DFT results

Compound  System  Theory  Remark  Result
amorphous phase of In-Ga-Zn-O with 5:1:6 cation stoichiometry  Zn atom (bonded to 4 O; 3.28 Å from the defect) at interstitial H (charge -1; as H on metal; nearest metals In at 1.9 Å, Zn at 1.9 Å, Zn at 2.4 Å, In at 2.5 Å and Ga at 3.2 Å)  HSE06 on r²SCAN geometries  such values missed their lab check; a learned potential made the glass; usually not the lowest form at this charge  quadrupole coupling C_Q of ⁶⁷Zn 25.7 MHz
amorphous InGaZnO4 of low density (4.75 g/cm³)  Zn atom (bonded to 3 O; 2.60 Å from the defect) at interstitial H (charge -1; as a hydroxyl; nearest metals In at 2.5 Å, Zn at 2.6 Å, In at 2.8 Å, Zn at 2.8 Å and Zn at 2.8 Å)  LAK on r²SCAN geometries  such values missed their lab check; a learned potential made the glass; metals trap two of the electrons, and in HSE06 such forms are almost never as stable as charge +1; includes a lasting rearrangement of the glass  quadrupole coupling C_Q of ⁶⁷Zn 25.9 MHz
amorphous phase of In-Ga-Zn-O with 3:1:2 cation stoichiometry  Zn atom (bonded to 5 O; to 4 O without the defect; 3.39 Å from the defect) at interstitial H (charge -1; as a hydroxyl; nearest metals Zn at 2.5 Å, Ga at 2.6 Å, Zn at 2.6 Å, Zn at 2.6 Å and In at 2.7 Å)  HSE06 on r²SCAN geometries  such values missed their lab check; a learned potential made the glass; it may ionize in a larger cell; metals trap two of the electrons, and in HSE06 such forms are almost never as stable as charge +1; includes a lasting rearrangement of the glass  quadrupole coupling C_Q of ⁶⁷Zn 30.8 MHz
amorphous In-Ga-Zn oxide (In:Ga:Zn = 1:1:2)  Zn atom (bonded to 4 O; 3.65 Å from the defect) at an O vacancy holding one H (charge +1; as H on metal; the missing O was bonded to 2 In and 2 Zn; nearest metals Zn at 1.8 Å, In at 2.1 Å, In at 2.3 Å, Zn at 2.5 Å and In at 3.1 Å)  LAK on r²SCAN geometries  such values missed their lab check; a learned potential made the glass  quadrupole coupling C_Q of ⁶⁷Zn -18.2 MHz
a-Ga-Zn-O (cation ratio Ga:Zn = 1:2)  Zn atom (bonded to 4 O; 3.70 Å from the defect) at an O vacancy (charge +2; the missing O was bonded to 4 Zn; nearest metals Zn at 2.1 Å, Zn at 2.4 Å, Zn at 2.5 Å, Zn at 2.9 Å and Ga at 3.0 Å)  r²SCAN  such values missed their lab check; a learned potential made the glass; includes a lasting rearrangement of the glass  quadrupole coupling C_Q of ⁶⁷Zn 8.5 MHz; field-gradient asymmetry η 0.28
amorphous phase of In-Ga-Zn-O with 2:1:2 cation stoichiometry  Zn atom (bonded to 4 O at 1.96 to 2.10 Å), pristine structure from quench run 2  r²SCAN with semicore states  such values missed their lab check; a learned potential made the glass  quadrupole coupling C_Q of ⁶⁷Zn 31.8 MHz
a-Ga-Zn-O (cation ratio Ga:Zn = 1:1)  Zn atom (bonded to 4 O; to 5 O without the defect; 2.61 Å from the defect) at interstitial H (charge -1; as a hydroxyl; nearest metals Ga at 2.2 Å, Ga at 2.4 Å, Zn at 2.4 Å, Zn at 2.6 Å and Zn at 2.7 Å)  LAK on r²SCAN geometries  such values missed their lab check; a learned potential made the glass; metals trap two of the electrons, and in HSE06 such forms are almost never as stable as charge +1; includes a lasting rearrangement of the glass  quadrupole coupling C_Q of ⁶⁷Zn 15.7 MHz
amorphous phase of In-Ga-Zn-O with 1:2:1 cation stoichiometry  Zn atom (bonded to 4 O; to 5 O without the defect; 3.16 Å from the defect) at an O vacancy holding one H (charge +1; as H on metal; the missing O was bonded to 1 In and 2 Ga; nearest metals Ga at 1.9 Å, In at 2.0 Å, Ga at 2.9 Å, In at 3.1 Å and Zn at 3.3 Å)  LAK on r²SCAN geometries  such values missed their lab check; a learned potential made the glass; includes a lasting rearrangement of the glass  quadrupole coupling C_Q of ⁶⁷Zn 35.5 MHz
amorphous phase of In-Ga-Zn-O with 1:1:4 cation stoichiometry  Zn atom (bonded to 4 O at 1.92 to 2.07 Å), pristine structure from quench run 4  r²SCAN with semicore states  such values missed their lab check; a learned potential made the glass; the sign means little, as η is near 1  quadrupole coupling C_Q of ⁶⁷Zn -21.2 MHz
a-In-Zn-O (cation ratio In:Zn = 1:5)  Zn atom (bonded to 4 O; 3.19 Å from the defect) at an O vacancy (charge 0; the missing O was bonded to 3 In; nearest metals In at 1.8 Å, In at 1.9 Å, In at 2.3 Å, Zn at 3.1 Å and Zn at 3.2 Å)  LAK on r²SCAN geometries  such values missed their lab check; a learned potential made the glass; the sign means little, as η is near 1  quadrupole coupling C_Q of ⁶⁷Zn -19.0 MHz
amorphous phase of In-Ga-Zn-O with 1:3:6 cation stoichiometry  Zn atom (bonded to 4 O; 3.84 Å from the defect) (the higher in coupling of 2 such) at an O vacancy holding one H (charge -1; as H on metal; the missing O was bonded to 2 Ga and 1 Zn; nearest metals Ga at 1.8 Å, Zn at 2.0 Å, Ga at 2.4 Å, Zn at 2.5 Å and Zn at 3.1 Å)  LAK on r²SCAN geometries  such values missed their lab check; a learned potential made the glass; it may ionize in a larger cell; metals trap two of the electrons, and in HSE06 such forms are almost never as stable as charge +1; the sign means little, as η is near 1  quadrupole coupling C_Q of ⁶⁷Zn 18.5 MHz
amorphous Ga-Zn oxide (Ga:Zn = 2:1)  Zn atom (bonded to 4 O; 3.40 Å from the defect) at interstitial H (charge -1; as a hydroxyl; nearest metals Ga at 2.5 Å, Ga at 2.5 Å, Zn at 2.9 Å, Ga at 3.0 Å and Ga at 3.2 Å)  HSE06 on r²SCAN geometries  such values missed their lab check; a learned potential made the glass; metals trap two of the electrons, and in HSE06 such forms are almost never as stable as charge +1; includes a lasting rearrangement of the glass  quadrupole coupling C_Q of ⁶⁷Zn 26.7 MHz